[HSE06] As4Se3 [Pnma]: calculated Eg (direct) = 2.03 eV, calculated SOC-corrected band gap = 2.03 eV
[r2SCAN] Ba3YIn2O4 [P-421m]: crystal density = 5.75 g/cm³, energy above the convex hull of competing phases = 45 meV/atom, cohesive energy Ec = 5.08 eV/atom, total DOS at the Fermi energy = 0.07 per eV per atom
[r²SCAN+U with independent particles and HSE06's gap] Li15CuNi4(PO4)8 [P1], gap: HSE06, wavelength: 589, thickness: 500: α(589 nm) = 0.00 per μm, photovoltaic efficiency limit for an absorber thickness of 500 nm = 3.0 %, high-frequency dielectric constant ε∞ in the independent-particle approximation = 2.56, Abbe number (νd) = 33.6
[r2SCAN] Nb2ZrC2 [No. 70]: shear modulus = 93 GPa, elastic modulus = 242 GPa
[HSEsol] Al6CON4 [P21]: calculated Eg (direct) = 4.98 eV, crystal density = 3.25 g/cm³, energy above the convex hull of competing phases = 37 meV/atom
[r2SCAN] Mo6CdS8 [No. 148]: crystal density = 5.65 g/cm³, energy above the convex hull of competing phases = 4 meV/atom, cohesive energy Ec = 4.69 eV/atom, total DOS at the Fermi energy = 0.61 per eV per atom
[r²SCAN+U] Ti11PdO24 (131) surface [No. 21], on: cation: H2O adsorption energy at a metal or metalloid cation site = -1.38 eV, NH3 adsorption energy at a metal or metalloid cation site = -2.09 eV, ΔΔE_ads(H2O − NH3) at a metal/metalloid ion site = 0.70 eV
[r2SCAN] In2Ni [No. 140]: shear modulus = 28 GPa, elastic modulus = 74 GPa
[r2SCAN] PbTlHf5B8 [No. 156]: energy above the convex hull of competing phases = 51 meV/atom, total DOS at the Fermi energy = 0.19 per eV per atom
[r2SCAN] Al9Ru2Ba (10-10) surface [No. 191]: E_surf = 1.26 J/m²
[BEEF-vdW, on RPBE's structures] Cd7Mg8AgTe16 (100) surface [No. 1]: Cl adsorption energy (BEEF-vdW) = -0.54 eV
[r2SCAN] cobalt diselenide [No. 60]: enthalpy of formation = -0.28 eV/atom [experiment: CoSe2 (phase not stated): formation enthalpy -118.4 kJ/mol, or -0.409 eV/atom (298.15 K, direct synthesis calorimetry)]